{"formula": "orthorhombic SrAg2In5", "sg": "Immm", "case": "(103) surface", "xc": "r²SCAN", "work function [eV]": 3.91}
{"formula": "hexagonal Fe3C", "sg": "P6_322", "case": "(10-11) surface", "xc": "r²SCAN", "work function [eV]": 3.92}
{"formula": "cubic Li2HgBi", "sg": "Fm-3m", "case": "(111) surface", "xc": "r2SCAN+rVV10", "work function [eV]": 3.91}
{"formula": "monoclinic Y6P5", "sg": "C2/m", "case": "(131) surface", "xc": "r²SCAN", "work function [eV]": 3.32}
{"formula": "tetragonal Nb3B2", "sg": "P4/mbm", "case": "(100) surface", "xc": "r²SCAN", "work function [eV]": 3.84, "lab value": "Nb3B2 (P4/mbm): work function = 3.3 eV (thermionic emission)"}
{"formula": "tetragonal NbNiGe2", "sg": "P4/nmm", "case": "(103) surface", "xc": "r²SCAN", "work function [eV]": 4.51}
{"formula": "1T-LiTiS2", "sg": "P-3m1", "case": "(10-10) surface", "xc": "r2SCAN+rVV10", "work function [eV]": 4.65}
{"formula": "tetragonal Pd5InP", "sg": "P4/mmm", "case": "(111) surface", "xc": "r²SCAN", "work function [eV]": 4.75}
{"formula": "orthorhombic AgSn4", "sg": "Ccce", "case": "(041) surface", "xc": "r²SCAN", "work function [eV]": 4.17}
{"formula": "BaPt2SnBi", "sg": "P21/m", "case": "(010) surface", "xc": "r²SCAN", "work function [eV]": 3.68}
{"formula": "tetragonal YAu8Al4", "sg": "I4/mmm", "case": "(310) surface", "xc": "r²SCAN", "work function [eV]": 4.52}
{"formula": "ZrCu4Ag", "sg": "F-43m", "case": "(110) surface", "xc": "r²SCAN", "work function [eV]": 4.48}
{"formula": "orthorhombic Sr2CuGeSi2", "sg": "Fmmm", "case": "(010) surface", "xc": "r²SCAN", "work function [eV]": 2.23}
{"formula": "C15 ZrCo2", "case": "(100) surface", "xc": "r²SCAN", "work function [eV]": 3.73}
{"formula": "tetragonal ZrNi4As2", "sg": "P4_2/mnm", "case": "(201) surface", "xc": "r²SCAN", "work function [eV]": 4.46}
{"formula": "tetragonal Y5Bi4Te", "sg": "I4/m", "case": "(310) surface", "xc": "r2SCAN+rVV10", "work function [eV]": 3.56}
{"formula": "VAl", "sg": "P4/mmm", "case": "(101) surface", "xc": "r²SCAN", "work function [eV]": 4.59}
{"formula": "cubic HfSb", "sg": "P2_13", "case": "(100) surface", "xc": "r²SCAN", "work function [eV]": 4.05}
{"formula": "orthorhombic Sr3Cu4Zn4", "sg": "Immm", "case": "(112) surface", "xc": "r²SCAN", "work function [eV]": 3.16}
{"formula": "Gd2Ru3Al", "sg": "P63/mmc", "case": "(10-11) surface", "xc": "r²SCAN", "work function [eV]": 3.01}
{"formula": "orthorhombic TiCu3Zn", "sg": "Cmcm", "case": "(100) surface", "xc": "r²SCAN", "work function [eV]": 4.45}
{"formula": "tetragonal Ti2MnB2", "sg": "P4/mbm", "case": "(201) surface, ISPIN = 1", "xc": "r²SCAN", "work function [eV]": 4.38}
{"formula": "CrB-type VB", "sg": "Cmcm", "case": "(130) surface", "xc": "r²SCAN", "work function [eV]": 4.69}
{"formula": "SrPt2", "sg": "Fd-3m", "case": "(100) surface", "xc": "r2SCAN+rVV10", "work function [eV]": 3.10}
{"formula": "HfTi4N", "sg": "C2/c", "case": "(111) surface", "xc": "PBEsol", "work function [eV]": 3.75}
{"formula": "hexagonal YPt2In", "sg": "P6_3/mmc", "case": "(10-16) surface", "xc": "r²SCAN", "work function [eV]": 3.56}
{"formula": "KIrSi", "sg": "P4/nmm", "case": "(001) surface", "xc": "r2SCAN+rVV10", "work function [eV]": 1.91}
{"formula": "Ti5Os", "sg": "C2/m", "case": "(111) surface", "xc": "r²SCAN", "work function [eV]": 3.65}
{"formula": "orthorhombic Ca3AgSn3", "sg": "Imm2", "case": "(110) surface", "xc": "r²SCAN", "work function [eV]": 3.57}
{"formula": "cubic BaCd", "sg": "Pm-3m", "case": "(221) surface", "xc": "r2SCAN+rVV10", "work function [eV]": 2.48}
{"formula": "tetragonal Ni12Pt3Al", "sg": "P4/mmm", "case": "(114) surface", "xc": "r²SCAN", "work function [eV]": 4.93}
{"formula": "trigonal In2Te", "sg": "P-3m1", "case": "(02-21) surface", "xc": "r2SCAN+rVV10", "work function [eV]": 3.83}